Relaxed structures from a DFT study of one Si atom on free-standing monolayer 1H-WS2 with one S vacancy in the upper face

They can include metastable forms, forms that only their symmetry keeps from distorting, and reference structures, such as a clean host or a free molecule. Many lattices were held, and may come from another functional. Learned potentials proposed many of the starting structures, and made any amorphous part.

A sheet (53 S, 1 Si and 27 W atoms, net moment 2 μB), relaxed in r2SCAN+rVV10:
81
Lattice="14.2861 8.2481 0 -14.2861 8.2481 0 0 0 17" pbc="T T F"
S -0.001 0 6.707
S -1.594 2.751 6.745
S 1.591 2.751 6.746
S -11.108 8.252 6.746
S 11.106 8.252 6.744
S -1.587 13.741 6.744
S 1.586 13.741 6.745
S -4.766 2.751 6.776
S 4.763 2.751 6.775
S -9.523 5.497 6.774
S -6.35 5.5 6.78
S -3.178 5.5 6.778
S -0.001 5.5 6.775
S 3.175 5.5 6.778
S 6.348 5.5 6.78
S 9.522 5.498 6.774
S -7.936 8.249 6.778
S -4.763 8.248 6.785
S -1.59 8.247 6.779
S 1.588 8.248 6.779
S 4.761 8.248 6.785
S 7.934 8.249 6.778
S -6.35 10.996 6.779
S -3.176 10.994 6.777
S -0.001 10.994 6.775
S 3.174 10.994 6.778
S 6.348 10.996 6.78
W -1.555 0.897 8.28
W 1.552 0.897 8.281
W -0.001 3.645 8.315
W -6.351 3.666 8.339
W -3.171 3.659 8.329
W 3.168 3.659 8.329
W 6.349 3.666 8.339
W -11.13 6.425 8.315
W -7.94 6.416 8.337
W -4.763 6.413 8.343
W -1.589 6.412 8.337
W 1.587 6.413 8.337
W 4.761 6.413 8.343
W 7.938 6.417 8.337
W 11.128 6.425 8.314
W -9.533 9.163 8.329
W -6.353 9.165 8.342
W -3.174 9.165 8.342
W -0.001 9.163 8.338
W 3.172 9.165 8.342
W 6.35 9.165 8.343
W 9.531 9.163 8.329
W -4.761 11.914 8.337
W -1.586 11.921 8.328
W 1.583 11.921 8.328
W 4.758 11.915 8.337
W -0.001 14.702 8.28
S -4.756 2.745 9.892
S -1.567 2.709 9.872
S 1.565 2.709 9.872
S 4.754 2.746 9.891
S -9.543 5.509 9.886
S -6.354 5.498 9.901
S -3.171 5.488 9.897
S -0.001 5.478 9.887
S 3.168 5.489 9.897
S 6.352 5.498 9.9
S 9.542 5.509 9.886
S -11.157 8.249 9.872
S -7.949 8.248 9.897
S -4.763 8.248 9.903
S -1.586 8.245 9.9
S 1.584 8.246 9.9
S 4.761 8.248 9.903
S 7.947 8.248 9.897
S 11.156 8.249 9.871
S -6.349 11 9.9
S -3.17 11.007 9.896
S -0.001 11.005 9.89
S 3.167 11.006 9.896
S 6.347 11 9.9
S -1.564 13.785 9.871
S 1.563 13.785 9.871
Si 0.003 16.492 10.293

A sheet (53 S, 1 Si and 27 W atoms, net moment 2 μB), relaxed in r2SCAN+rVV10:
81
Lattice="14.2861 8.2481 0 -14.2861 8.2481 0 0 0 17" pbc="T T F"
S -0.001 0.029 6.936
S -4.765 2.775 6.915
S -1.584 2.781 6.92
S 1.582 2.783 6.919
S 4.763 2.775 6.914
S -9.519 5.516 6.915
S -6.344 5.519 6.915
S -3.173 5.522 6.921
S -0.001 5.521 6.928
S 3.171 5.523 6.92
S 6.342 5.519 6.914
S 9.516 5.516 6.915
S -11.079 8.256 6.891
S -7.924 8.267 6.912
S -4.756 8.268 6.919
S -1.586 8.268 6.923
S 1.583 8.269 6.923
S 4.754 8.27 6.919
S 7.922 8.268 6.912
S 11.077 8.257 6.89
S -6.348 11.017 6.913
S -3.176 11.015 6.916
S -0.001 11.019 6.922
S 3.173 11.016 6.917
S 6.346 11.017 6.914
S -1.598 13.76 6.896
S 1.594 13.762 6.898
W -0.005 14.67 8.446
W -6.354 3.687 8.475
W -3.18 3.69 8.479
W 0 3.693 8.486
W 3.179 3.691 8.477
W 6.352 3.687 8.474
W -11.105 6.45 8.468
W -7.93 6.435 8.473
W -4.761 6.436 8.48
W -1.589 6.437 8.486
W 1.587 6.438 8.485
W 4.759 6.437 8.479
W 7.927 6.435 8.473
W 11.104 6.449 8.467
W -12.648 9.172 8.469
W -9.513 9.185 8.468
W -6.344 9.186 8.476
W -3.173 9.186 8.482
W -0.001 9.187 8.483
W 3.171 9.187 8.482
W 6.342 9.186 8.476
W 9.511 9.184 8.468
W 12.647 9.168 8.468
W -4.764 11.931 8.475
W -1.594 11.939 8.476
W 1.591 11.94 8.476
W 4.761 11.932 8.476
S -4.77 2.769 10.034
S -1.595 2.76 10.037
S 1.595 2.763 10.037
S 4.768 2.77 10.033
S -9.524 5.521 10.03
S -6.35 5.518 10.038
S -3.177 5.518 10.044
S -0.001 5.522 10.047
S 3.176 5.519 10.043
S 6.348 5.518 10.037
S 9.521 5.521 10.029
S -11.086 8.261 10.043
S -7.931 8.267 10.033
S -4.761 8.27 10.04
S -1.587 8.272 10.045
S 1.585 8.272 10.045
S 4.759 8.27 10.04
S 7.928 8.267 10.033
S 11.085 8.26 10.043
S -6.349 11.018 10.036
S -3.177 11.022 10.039
S -0.001 11.026 10.036
S 3.174 11.023 10.04
S 6.347 11.019 10.037
S -1.59 13.788 10.025
S 1.584 13.789 10.024
Si 0.004 0.091 10.11

A sheet (53 S, 1 Si and 27 W atoms), relaxed in r2SCAN+rVV10:
81
Lattice="14.2861 8.2481 0 -14.2861 8.2481 0 0 0 17" pbc="T T F"
Si -0.001 14.655 6.233
S -0.001 0.148 7.387
S -11.007 8.27 7.498
S 11.004 8.27 7.497
S -1.666 13.724 7.494
S 1.664 13.724 7.495
S -1.622 2.74 7.568
S 1.621 2.74 7.569
S -4.786 2.763 7.618
S 4.784 2.762 7.619
S -9.468 5.489 7.586
S -6.326 5.5 7.637
S -3.171 5.494 7.633
S -0.001 5.477 7.623
S 3.169 5.494 7.633
S 6.324 5.499 7.637
S 9.466 5.489 7.586
S -4.743 8.245 7.65
S -1.583 8.235 7.646
S 1.582 8.235 7.646
S -7.893 8.255 7.623
S 7.89 8.255 7.623
S -6.344 10.993 7.636
S -3.17 10.987 7.626
S -0.001 10.974 7.605
S 3.168 10.987 7.627
S 6.342 10.993 7.636
S 4.741 8.245 7.65
W -12.643 9.024 9.013
W 12.642 9.024 9.012
W -0.001 3.599 9.133
W -11.065 6.467 9.097
W 11.063 6.467 9.096
W -1.56 11.94 9.147
W 1.558 11.94 9.148
W -0.001 14.883 9.057
W -3.179 3.64 9.165
W 3.177 3.64 9.165
W -7.921 6.419 9.18
W -4.744 6.408 9.207
W -1.581 6.39 9.196
W 1.579 6.39 9.197
W 4.742 6.408 9.207
W 7.919 6.419 9.18
W -9.507 9.163 9.157
W -6.332 9.166 9.203
W -3.16 9.17 9.204
W -0.001 9.167 9.196
W 3.158 9.17 9.204
W 6.33 9.166 9.203
W 9.505 9.163 9.156
W -7.933 11.913 9.194
W -4.752 11.928 9.176
W 4.751 11.928 9.177
W 7.931 11.914 9.194
S -1.558 2.583 10.642
S 1.556 2.583 10.643
S -1.539 13.912 10.621
S 1.537 13.912 10.621
S -0.001 5.416 10.729
S -9.547 5.528 10.715
S 9.545 5.528 10.714
S -11.165 8.23 10.692
S -7.942 8.25 10.745
S 7.94 8.25 10.745
S 11.164 8.23 10.691
S -9.533 10.981 10.737
S -3.139 11.044 10.734
S -0.001 11.05 10.731
S 3.137 11.045 10.734
S 9.532 10.981 10.737
S -6.347 5.499 10.756
S -3.154 5.455 10.755
S 3.152 5.455 10.755
S 6.345 5.499 10.756
S -4.744 8.249 10.767
S -1.577 8.238 10.759
S 1.574 8.238 10.76
S 4.742 8.249 10.767
S -6.332 11.01 10.751
S 6.33 11.01 10.752

A sheet (53 S, 1 Si and 27 W atoms), relaxed in r2SCAN+rVV10:
81
Lattice="14.2861 8.2481 0 -14.2861 8.2481 0 0 0 17" pbc="T T F"
Si -0.977 1.296 6.038
S -14.217 8.274 7.641
S -1.549 2.75 7.729
S 1.652 2.795 7.742
S -11.06 8.268 7.746
S 4.795 2.767 7.816
S -9.516 5.504 7.812
S -6.342 5.503 7.828
S -3.169 5.502 7.813
S 0.025 5.513 7.807
S 3.201 5.521 7.827
S 6.357 5.511 7.836
S 11.079 8.248 7.751
S -7.913 8.254 7.821
S -4.748 8.25 7.836
S -1.574 8.251 7.831
S 1.602 8.263 7.836
S 4.77 8.264 7.846
S 7.935 8.256 7.831
S -6.337 10.997 7.831
S -3.163 10.995 7.825
S 0.01 11.001 7.825
S 3.175 11.012 7.832
S 6.35 11.004 7.836
S 9.51 10.996 7.811
S -4.773 13.736 7.807
S -1.576 13.734 7.758
S 1.565 13.759 7.782
W 1.599 0.934 9.237
W -3.172 3.641 9.346
W 0.059 3.637 9.326
W 11.128 6.424 9.329
W -11.131 6.453 9.33
W 12.726 9.041 9.254
W -0.059 14.763 9.276
W -6.342 3.669 9.386
W 3.195 3.67 9.365
W -7.935 6.425 9.381
W -4.747 6.41 9.387
W -1.573 6.399 9.373
W 1.601 6.419 9.384
W 4.774 6.426 9.401
W 7.951 6.422 9.387
W -9.517 9.174 9.361
W -6.338 9.166 9.393
W -3.16 9.168 9.393
W 0.01 9.173 9.392
W 3.179 9.185 9.401
W 6.36 9.176 9.401
W 9.549 9.164 9.372
W -7.92 11.921 9.39
W -4.747 11.917 9.383
W -1.574 11.935 9.37
W 1.579 11.946 9.374
W 4.76 11.932 9.388
S -1.525 2.63 10.826
S -4.728 2.747 10.933
S 1.578 2.675 10.885
S -9.558 5.535 10.921
S -6.345 5.504 10.945
S -3.15 5.457 10.928
S 0.014 5.454 10.917
S 3.178 5.49 10.948
S -1.573 8.234 10.944
S 11.215 8.23 10.905
S -11.186 8.271 10.876
S -7.947 8.255 10.942
S 7.97 8.256 10.948
S -9.52 10.996 10.936
S -3.151 11.017 10.943
S 0.006 11.027 10.941
S 3.163 11.039 10.95
S -4.724 13.763 10.925
S -1.55 13.84 10.894
S 1.518 13.867 10.874
S 6.368 5.506 10.954
S -4.747 8.243 10.951
S 1.593 8.251 10.954
S 4.77 8.263 10.962
S -6.332 11.003 10.95
S 6.354 11.017 10.953

A sheet (53 S, 1 Si and 27 W atoms), relaxed in r2SCAN+rVV10:
81
Lattice="14.2861 8.2481 0 -14.2861 8.2481 0 0 0 17" pbc="T T F"
S 14.079 8.128 6.752
S 10.977 8.212 6.9
S -1.685 13.649 6.9
S -1.614 2.763 6.981
S 1.571 2.933 7.02
S -6.3 5.432 7.031
S -3.171 5.476 7.034
S 6.284 5.459 7.034
S 9.443 5.452 6.992
S -0.019 5.561 7.036
S 3.148 5.712 6.969
S -10.961 8.142 7.02
S -7.766 8.119 6.969
S -4.726 8.206 7.036
S 7.872 8.219 7.009
S -1.599 8.252 7.028
S 1.554 8.325 7.031
S 4.744 8.301 7.036
S -6.417 10.961 7.034
S -3.233 10.957 7.009
S -0.04 11.002 7.015
S 3.157 11.013 7.034
S 6.347 10.986 7.028
S 9.507 10.961 7.015
S 1.586 13.718 6.982
S 4.806 13.7 7.036
S 4.611 2.662 7.135
W 12.553 9.09 8.434
W -0.137 14.575 8.435
W 11.07 6.392 8.498
Si 0.657 0.379 8.634
W 2.731 1.577 8.636
W -3.186 3.622 8.576
W 6.288 3.631 8.601
W -0.067 3.725 8.579
W 3.096 4.047 8.616
W -7.856 6.341 8.605
W -4.738 6.372 8.602
W -1.601 6.431 8.598
W 7.882 6.388 8.57
W 1.564 6.523 8.605
W 4.743 6.483 8.602
W -9.234 8.906 8.616
W -6.301 9.115 8.602
W 9.476 9.117 8.556
W -3.175 9.151 8.593
W -0.036 9.2 8.593
W 3.149 9.207 8.602
W 6.337 9.171 8.593
W -4.813 11.88 8.57
W -1.652 11.897 8.556
W 1.544 11.926 8.576
W 4.768 11.895 8.598
W 7.949 11.865 8.593
W 3.192 14.576 8.579
S -1.586 2.644 10.081
S 4.631 2.674 10.103
S 6.314 5.473 10.147
S 9.502 5.486 10.099
S 7.913 8.211 10.139
S 11.106 8.19 10.081
S 9.528 10.932 10.14
S -6.39 10.98 10.148
S -3.219 10.996 10.14
S -0.055 11.034 10.141
S -1.64 13.772 10.081
S 1.496 13.801 10.082
S 1.56 2.966 10.206
S -6.296 5.42 10.172
S -3.161 5.449 10.155
S -0.029 5.541 10.157
S 3.155 5.725 10.248
S -10.938 8.117 10.206
S -7.751 8.118 10.248
S -4.716 8.213 10.165
S -1.599 8.259 10.164
S 1.546 8.334 10.172
S 4.755 8.306 10.165
S 3.139 11.035 10.155
S 6.352 10.982 10.164
S 4.784 13.701 10.157

A sheet (53 S, 1 Si and 27 W atoms, net moment 2 μB), relaxed in r2SCAN+rVV10:
81
Lattice="14.2861 8.2481 0 -14.2861 8.2481 0 0 0 17" pbc="T T F"
S 0.011 0.012 5.773
Si -14.277 8.248 7.739
S -4.751 2.749 8.103
S -1.584 2.72 8.059
S 1.608 2.721 8.059
S -9.519 5.501 8.088
S -6.339 5.498 8.104
S -3.164 5.49 8.102
S 0.012 5.492 8.092
S 3.187 5.491 8.104
S 6.36 5.499 8.107
S -4.751 8.248 8.11
S -1.576 8.247 8.106
S 1.598 8.247 8.108
S 4.772 8.248 8.113
S -11.122 8.271 8.057
S -7.933 8.253 8.1
S 7.954 8.253 8.103
S 11.143 8.27 8.058
S -9.512 10.999 8.103
S -6.339 10.998 8.105
S -3.157 11.001 8.102
S 0.011 10.996 8.103
S 3.177 11 8.102
S 6.359 10.997 8.106
S -4.747 13.75 8.09
S -1.548 13.753 8.058
S 1.568 13.754 8.057
W -1.502 0.873 9.576
W 0.012 3.623 9.62
W -11.138 6.437 9.617
W -12.762 9.121 9.576
W -3.127 14.684 9.618
W 0.01 14.75 9.575
W -3.152 3.647 9.655
W 3.175 3.647 9.656
W -6.338 3.666 9.664
W -7.935 6.42 9.655
W -4.749 6.409 9.666
W -1.576 6.405 9.658
W 1.598 6.405 9.66
W 4.771 6.41 9.669
W 7.957 6.419 9.659
W -9.534 9.164 9.653
W -6.345 9.165 9.665
W -3.16 9.168 9.666
W 0.011 9.165 9.666
W 3.181 9.169 9.669
W 6.366 9.165 9.668
W 9.556 9.163 9.655
W -7.926 11.914 9.665
W -4.743 11.919 9.657
W -1.567 11.932 9.654
W 1.588 11.933 9.654
W 4.764 11.92 9.657
S -4.739 2.742 11.218
S -1.529 2.669 11.18
S 1.552 2.668 11.181
S -9.55 5.52 11.196
S -6.347 5.501 11.221
S -3.155 5.48 11.22
S 0.01 5.456 11.199
S 3.175 5.48 11.223
S 6.368 5.5 11.224
S -11.192 8.246 11.179
S -7.947 8.248 11.218
S -4.752 8.247 11.224
S -1.575 8.24 11.223
S 1.596 8.24 11.224
S 4.773 8.248 11.227
S 7.969 8.249 11.221
S 11.215 8.246 11.18
S -9.525 10.989 11.218
S -6.333 11.002 11.222
S -3.153 11.015 11.22
S 0.011 11.013 11.218
S 3.174 11.017 11.221
S 6.354 11.004 11.222
S -4.715 13.767 11.198
S -1.531 13.827 11.179
S 1.553 13.829 11.179

A sheet (53 S, 1 Si and 27 W atoms), relaxed in r2SCAN+rVV10:
81
Lattice="14.2861 8.2481 0 -14.2861 8.2481 0 0 0 17" pbc="T T F"
Si -13.085 8.925 6.319
S -0.608 16.13 6.74
S -1.59 2.727 7.396
S 11.006 8.244 7.407
S -1.632 13.636 7.409
S 1.577 13.736 7.395
S 1.657 2.784 7.455
S -9.497 5.487 7.499
S -6.339 5.494 7.532
S -3.169 5.49 7.51
S 0.017 5.508 7.502
S -4.753 8.234 7.55
S -1.583 8.24 7.531
S 1.599 8.237 7.536
S 7.913 8.235 7.523
S -11.035 8.271 7.453
S -7.912 8.252 7.548
S -9.482 11.009 7.55
S -3.185 10.963 7.525
S 0.001 10.968 7.499
S 3.181 10.985 7.51
S 6.356 10.984 7.529
S 9.512 10.993 7.497
S -4.805 13.708 7.491
S 3.201 5.497 7.551
S 6.349 5.49 7.556
S 4.764 8.241 7.55
S -6.344 10.981 7.556
W 12.777 9.03 8.803
W -0.065 14.778 8.805
W -3.149 3.621 9.026
W 0.016 3.61 8.991
W -11.14 6.437 8.989
W -12.685 9.159 8.954
W 1.573 11.938 9.027
W -3.171 14.652 8.973
W 3.208 3.657 9.11
W -7.933 6.409 9.088
W -4.745 6.391 9.095
W -1.576 6.392 9.072
W 1.595 6.4 9.092
W 4.77 6.416 9.119
W 7.948 6.409 9.091
W -9.502 9.177 9.108
W -6.332 9.151 9.118
W -3.163 9.151 9.103
W 0.009 9.159 9.086
W 3.174 9.17 9.097
W 6.355 9.16 9.101
W 9.527 9.159 9.05
W -7.918 11.911 9.122
W -4.749 11.906 9.093
W -1.579 11.898 9.053
W 4.759 11.915 9.071
W 7.948 11.903 9.083
S -1.511 2.566 10.485
S 11.261 8.24 10.494
S -1.508 13.86 10.495
S 1.479 13.884 10.485
S -4.716 2.731 10.617
S 1.547 2.679 10.574
S -3.139 5.433 10.624
S -0.001 5.419 10.604
S -6.344 5.482 10.648
S -11.179 8.227 10.573
S -1.568 8.223 10.647
S 7.973 8.247 10.647
S -3.146 11.008 10.649
S 0.019 11.026 10.619
S 3.148 11.042 10.624
S 6.349 11.006 10.645
S -4.703 13.768 10.616
S 4.706 13.767 10.601
S 3.172 5.488 10.669
S 6.373 5.504 10.674
S -7.935 8.229 10.667
S -4.739 8.22 10.668
S 1.587 8.24 10.652
S 4.762 8.262 10.668
S -9.515 10.988 10.681
S -6.321 10.993 10.674
